Calculated properties

PBEsol + transition-state theory with r2SCAN vibrations gives W adatom on WSi2(110) (C11b, Si/W-terminated) (ideal cut) (remark: the same calculation in r2SCAN missed its lab check on pure metals' adatoms; its lowest form is W on Si's site plus Si adatom; this ideal face wouldn't be stable in equilibrium; may not be converged with the cell's size) a log10 of the mass-transfer surface diffusivity δs·Ds in cm^3/s along [-110] at 100 °C, stoichiometric composition of -64.9, a log10 of the mass-transfer surface diffusivity δs·Ds in cm^3/s along [-110] at 300 °C, stoichiometric composition of -45.6 and a log10 of the mass-transfer surface diffusivity δs·Ds in cm^3/s along [-110] at 400 °C, stoichiometric composition of -40.2.